DFT results

CuNiSb2 (space group P-3m1, #164) by r²SCAN+SOC + Boltzmann transport (remark: the same calculation in r2SCAN missed its lab check) → ρa(295 K), phonon-limited 8.03 μΩ cm, phonon-limited electrical resistivity along c at 295 K 13.9 μΩ cm, ρph,avg at 295 K (average over directions) 9.35 μΩ cm
GaZr2 (space group I4/mcm, #140) by r²SCAN + Boltzmann transport with electron-phonon scattering (remark: this method missed its lab check) → ρa(295 K), phonon-limited 47.9 μΩ cm, phonon-limited electrical resistivity along c at 295 K 25.2 μΩ cm, phonon-limited resistivity 3/Tr(σ) at 295 K 36.8 μΩ cm, electron mean free path λ at 295 K, from the ρλ product and the phonon-limited resistivity 3.26 nm
Ru2Sc (space group P63/mmc, #194) by r²SCAN+SOC + Boltzmann transport (remark: the same calculation in r2SCAN missed its lab check; the mean free path is too short for Boltzmann transport to be reliable) → ρa(295 K), phonon-limited 86.0 μΩ cm, phonon-limited electrical resistivity along c at 295 K 49.6 μΩ cm, ρph,avg at 295 K (average over directions) 69.1 μΩ cm
MoSi2-type CuHf2 by RPBE + Boltzmann transport with electron-phonon scattering (remark: the same calculation in r2SCAN missed its lab check) → ρa(295 K), phonon-limited 25.9 μΩ cm, phonon-limited electrical resistivity along c at 295 K 35.9 μΩ cm, phonon-limited resistivity 3/Tr(σ) at 295 K 28.5 μΩ cm, electron mean free path λ at 295 K, from the ρλ product and the phonon-limited resistivity 6.73 nm
IrTe2 (iridium ditelluride) (space group P-3m1, #164) by RPBE + Boltzmann transport with electron-phonon scattering (remark: the same calculation in r2SCAN missed its lab check; without dispersion, so weakly bound layers or chains may lie too far apart) → ρa(295 K), phonon-limited 58.8 μΩ cm, phonon-limited electrical resistivity along c at 295 K 131 μΩ cm, phonon-limited resistivity 3/Tr(σ) at 295 K 72.1 μΩ cm, electron mean free path λ at 295 K, from the ρλ product and the phonon-limited resistivity 2.08 nm
epsilon-SnCu3 (space group Pmmn, #59), with the a axis shorter than b by r²SCAN + Boltzmann transport (remark: this method missed its lab check) → ρa(295 K), phonon-limited 5.39 μΩ cm, ρb(295 K), phonon-limited 6.17 μΩ cm, phonon-limited electrical resistivity along c at 295 K 6.88 μΩ cm, ρph,avg at 295 K (average over directions) 6.09 μΩ cm
D8m pentatungsten trisilicide by r²SCAN+SOC + Boltzmann transport (remark: the same calculation in r2SCAN missed its lab check; the mean free path is too short for Boltzmann transport to be reliable) → ρa(295 K), phonon-limited 55.7 μΩ cm, phonon-limited electrical resistivity along c at 295 K 76.4 μΩ cm, ρph,avg at 295 K (average over directions) 61.2 μΩ cm
B19 IrW by RPBE + Boltzmann transport (remark: the same calculation in r2SCAN missed its lab check) → ρa(295 K), phonon-limited 11.9 μΩ cm, ρb(295 K), phonon-limited 11.7 μΩ cm, phonon-limited electrical resistivity along c at 295 K 12.2 μΩ cm, ρph,avg at 295 K (average over directions) 11.9 μΩ cm
NiSi2 (nickel disilicide) (space group Fm-3m, #225) by r²SCAN + Boltzmann transport (remark: this method missed its lab check) → phonon contribution to the electrical resistivity at 295 K 11.4 μΩ cm, phonon contribution to the electrical resistivity at 373 K 15.0 μΩ cm, phonon contribution to the electrical resistivity at 673 K 27.9 μΩ cm
L12 zirconium trialuminide by PBEsol + Boltzmann transport with electron-phonon scattering (remark: the same calculation in r2SCAN missed its lab check) → phonon contribution to the electrical resistivity at 295 K 9.13 μΩ cm, electron mean free path λ at 295 K, from the ρλ product and the phonon-limited resistivity 10.4 nm
Pb (space group Fm-3m) by RPBE + Boltzmann transport with electron-phonon scattering → phonon contribution to the electrical resistivity at 295 K 15.8 μΩ cm, electron mean free path λ at 295 K, from the ρλ product and the phonon-limited resistivity 5.54 nm
MgNi2Sn (space group Fm-3m) by r²SCAN+SOC + Boltzmann transport (remark: the same calculation in r2SCAN missed its lab check) → phonon contribution to the electrical resistivity at 295 K 8.68 μΩ cm, phonon contribution to the electrical resistivity at 373 K 11.1 μΩ cm, phonon contribution to the electrical resistivity at 673 K 20.2 μΩ cm
HfCu2P2 (space group P-3m1) by r²SCAN + Boltzmann transport with electron-phonon scattering (remark: this method missed its lab check) → ρa(295 K), phonon-limited 29.2 μΩ cm, phonon-limited electrical resistivity along c at 295 K 18.8 μΩ cm, phonon-limited resistivity 3/Tr(σ) at 295 K 24.7 μΩ cm, electron mean free path λ at 295 K, from the ρλ product and the phonon-limited resistivity 18.8 nm
MoPt2-type Ni2V by PBEsol + Boltzmann transport (remark: the same calculation in r2SCAN missed its lab check) → ρa(295 K), phonon-limited 9.01 μΩ cm, ρb(295 K), phonon-limited 12.2 μΩ cm, phonon-limited electrical resistivity along c at 295 K 38.1 μΩ cm, ρph,avg at 295 K (average over directions) 13.7 μΩ cm
CuZrSiP (space group P4/nmm, #129) by r²SCAN + Boltzmann transport with electron-phonon scattering (remark: this method missed its lab check) → ρa(295 K), phonon-limited 12.0 μΩ cm, phonon-limited electrical resistivity along c at 295 K 33.2 μΩ cm, phonon-limited resistivity 3/Tr(σ) at 295 K 15.2 μΩ cm, electron mean free path λ at 295 K, from the ρλ product and the phonon-limited resistivity 20.3 nm
B2 BeRh by r²SCAN + Boltzmann transport (remark: this method missed its lab check) → phonon contribution to the electrical resistivity at 295 K 5.98 μΩ cm, phonon contribution to the electrical resistivity at 373 K 7.80 μΩ cm, phonon contribution to the electrical resistivity at 673 K 13.9 μΩ cm
Ti2ZrO (space group Cmmm, #65), axes c < a < b by RPBE + Boltzmann transport with electron-phonon scattering (remark: the same calculation in r2SCAN missed its lab check) → ρa(295 K), phonon-limited 25.9 μΩ cm, ρb(295 K), phonon-limited 35.8 μΩ cm, phonon-limited electrical resistivity along c at 295 K 43.4 μΩ cm, phonon-limited resistivity 3/Tr(σ) at 295 K 33.5 μΩ cm, electron mean free path λ at 295 K, from the ρλ product and the phonon-limited resistivity 4.45 nm
body-centered cubic elemental potassium by RPBE + Boltzmann transport with electron-phonon scattering → phonon contribution to the electrical resistivity at 295 K 7.56 μΩ cm, electron mean free path λ at 295 K, from the ρλ product and the phonon-limited resistivity 31.3 nm
Pd5Sr (space group P6/mmm, #191) by PBEsol + Boltzmann transport (remark: the same calculation in r2SCAN missed its lab check) → ρa(295 K), phonon-limited 19.9 μΩ cm, phonon-limited electrical resistivity along c at 295 K 14.9 μΩ cm, ρph,avg at 295 K (average over directions) 17.9 μΩ cm
L21 AlScPd2 by r²SCAN+SOC + Boltzmann transport (remark: the same calculation in r2SCAN missed its lab check; the phonons aren't converged; the lattice has imaginary phonons at 295 K in one or more functionals) → phonon contribution to the electrical resistivity at 295 K 21.6 μΩ cm, phonon contribution to the electrical resistivity at 373 K 27.2 μΩ cm, phonon contribution to the electrical resistivity at 673 K 47.5 μΩ cm
L10 ZnPt by RPBE + Boltzmann transport (remark: the same calculation in r2SCAN missed its lab check) → ρa(295 K), phonon-limited 4.19 μΩ cm, phonon-limited electrical resistivity along c at 295 K 2.68 μΩ cm, ρph,avg at 295 K (average over directions) 3.53 μΩ cm
Ni2LuGe2 (space group I4/mmm, #139) by r²SCAN + Boltzmann transport (remark: this method missed its lab check) → ρa(295 K), phonon-limited 30.5 μΩ cm, phonon-limited electrical resistivity along c at 295 K 15.6 μΩ cm, ρph,avg at 295 K (average over directions) 23.1 μΩ cm
Mo3B2 (space group P4/mbm, #127) by PBEsol + Boltzmann transport (remark: the same calculation in r2SCAN missed its lab check) → ρa(295 K), phonon-limited 17.5 μΩ cm, phonon-limited electrical resistivity along c at 295 K 28.3 μΩ cm, ρph,avg at 295 K (average over directions) 20.1 μΩ cm
ZnCdPt2 (space group P4/mmm, #123) by r²SCAN + Boltzmann transport with electron-phonon scattering (remark: this method missed its lab check) → ρa(295 K), phonon-limited 3.85 μΩ cm, phonon-limited electrical resistivity along c at 295 K 2.70 μΩ cm, phonon-limited resistivity 3/Tr(σ) at 295 K 3.37 μΩ cm, electron mean free path λ at 295 K, from the ρλ product and the phonon-limited resistivity 34.2 nm